Simulation summary

rMS-RPBEl gives Ti3Co2Cu (P4/mmm) (-3% biaxial strain in the (001) plane) a DOS within ~0.2 eV of E_F of 0.829 states/eV per atom, a spin polarization near the Fermi level of 24.16 % and a largest local magnetic moment (spin contribution) of 1.179 Bohr magnetons.
WC gives the ruthenium nickel gallium silicide RuNiGaSi (Pmmm) a DOS within ~0.2 eV of E_F of 0.530 states/eV per atom and an average band velocity magnitude at E_F of 3.961 10⁵ m/s.
HSE06 hybrid DFT predicts that the palladium platinum antimonide PdPt₂Sb₂ (R3̄m) (uniaxial [11̄00] strain of -2%) has a DOS within ~0.2 eV of E_F of 0.323 states/eV per atom, a strain energy per atom of 1.712 meV/atom and an axial stress under uniaxial loading (tensile positive) of -1.293 GPa.
r²SCAN+D3(BJ) gives Ag₂Ga₂Se₃Te (R3m) a DOS within ~0.2 eV of E_F of 0.425 states/eV per atom.
r²SCAN+rVV10+SOC predicts that the Ir-Ti-Al compound Ir₂TiAl₄ (R3̄m) (at the lattice parameters of Ir₂CuAl₄) has a DOS within ~0.2 eV of E_F of 0.288 states/eV per atom.
DFT (PBEsol) gives In₂Al₂PSb₃ (R3m) a DOS within ~0.2 eV of E_F of 0.052 states/eV per atom.
TASK gives Hg2MgSe2Te (Immm) a DOS within ~0.2 eV of E_F of 0.288 states/eV per atom.
r2SCAN meta-GGA predicts that the Ta-Cr-Ir compound Ta₂CrIr (P4/mmm) (under biaxial strain of -1.2% in the (001) plane) has a DOS within ~0.2 eV of E_F of 0.631 states/eV per atom, an average band velocity magnitude at E_F of 3.896 10⁵ m/s, a strain energy per atom of 3.283 meV/atom and a direction-averaged in-plane stress σ_ip (positive for tension) of -2.773 GPa.